Calculated properties

With PBEsol+SOC, we obtain for the Ni₂Ba₃O₆(101) surface (No. 139) (3.8 Å film) a net spin moment of 0.22 μB per atom.
With r²SCAN, we obtain for a neutral In vacancy (site 2 of 4) in ordered In₀.₈₇₅Al₀.₁₂₅Sb (No. 38) (32-atom cell) an average nearest-neighbor outward relaxation at the defect site of -0.394 Å and a maximum change in position of a host atom of 0.406 Å.
Calculations on Hf substituting for Sc in Zn₂AgSc (No. 225) (1 in 8) with PBEsol yield a density of states within about 0.4 eV of the Fermi energy of 0.357 states/eV per atom.
Calculations on Ga3TeSeS (Cm) with rVV10 yield a volume per atom of 26.8 Å3/atom.
With LDA, we obtain for Co substituting for Ni (site 2 of 7) in Ni13Cu3 (Amm2) (1 in 26) a density of states within about 0.4 eV of the Fermi energy of 1.471 states/eV per atom, a spin polarization near EF of -53.72 %, a net magnetic moment of the simulation cell (spin only) of 14.93 μ_B and a largest local spin magnetic moment μ_spin of 1.681 μ_B.
Calculations on a neutral Se vacancy (site 1 of 7) in Sn₂Pb₆Se₇Te (No. 6) (32-atom cell) with HSE06 yield a theoretical largest energy gap near the Fermi level of 0.556 eV and a theoretical HOMO-LUMO gap of 0.556 eV.
With r²SCAN, we obtain for neutral antisite Y on the K sublattice in YKFr₂Br₆ (No. 225) (40-atom cell, from the pure elements) a defect formation energy of 2.96 eV.
Calculations on a (100) film of BaCuGe3 (about 9 Å thick (on the ordered crystal's own axes)) with PBEsol yield a unit-cell parameter a of 4.522 Å, a lattice parameter b of 10.11 Å, a mean nearest-neighbour (NN) spacing of 2.638 Å and a thickness between the outermost atoms of 6.854 Å.
Calculations on MnRbSe₂ (No. 119) with optPBE-vdW yield a density of states within about 0.4 eV of the Fermi energy of 0.474 states/eV per atom, a spin polarization near EF of 91.70 % and a largest local spin magnetic moment μ_spin of 3.653 μ_B.
Calculations on Al₁₀MgO₁₆ (No. 160) with HSE06 yield a theoretical largest energy gap near the Fermi level of 6.606 eV and a theoretical HOMO-LUMO gap of 6.606 eV.
With PBEsol+DMFT, we obtain for the AlFeMnV(110) surface (No. 216) (8.0 Å film) a largest long-lived d-shell local moment in the paramagnetic state of 2.937 μ_B and a largest instantaneous d-electron local moment of 3.240 μ_B.
Calculations on neutral antisite Sn on the Hg sublattice in HgSnSe₂ (No. 160) (28-atom cell, from the pure elements) with PET-MAD-S 1.6+D3(BJ) (machine-learned potential) yield a defect formation energy of -1.55 eV.
With rVV10, we obtain for Cd substituting for Cu in Cu₂LaSb₂Se₂O₄ (No. 69) (1 in 6) (remark: doubtful: it relaxed to a cell whose proportions differ from the given one's by over 8%) a substitutional energy of -0.32 eV.
With r²SCAN, we obtain for the CuPtW(100) surface (No. 129) (6.9 Å film) a mean nearest-neighbour (NN) spacing of 2.561 Å, a film thickness (nucleus to nucleus) of 5.422 Å and a minimum atomic pair distance r_min of 2.405 Å.
With HSE03+SOC, we obtain for the (10-10) surface of LaScPd2Ga2 (P-3m1) (11.5 Å film) (remark: doubtful) a density of states within about 0.2 eV of the Fermi energy of 0.638 states/eV per atom.
With r2SCAN+rVV10, we obtain for a neutral Sc vacancy in Pd₅ScTe (No. 123) (28-atom cell, from the pure elements) (remark: doubtful: it includes the strain energy of another functional's geometry) a defect formation energy of 4.43 eV.